First-principles data

A free-standing 2D crystal of TlGaS2 (biaxially strained in plane by -1%) was studied in DFT (PBEsol), where its minimum optical phonon frequency ω_min at the Γ point (imaginary modes negative) equals 47.38 1/cm.
Within MACE-MPA-0 (machine-learned potential), V4GeSn3 (space group Cm) is found to have a minimum optical phonon frequency ω_min at the Γ point (imaginary modes negative) of -35.96 1/cm.